Crystal	Space group	Method	Remark	E_f [eV/atom]
CsKH2Cl4	No. 97	WC	doubtful: it includes the strain energy of another functional's geometry	-1.3